DFT results

formula; system; method; total magnetization of the cell [Bohr magnetons]; largest local spin magnetic moment μ_spin [Bohr magnetons]
cubic perovskite RbMgF₃; V_Mg⁰ defect, periodic cell with 40 atoms; PBE+D3; 1.998; 0.234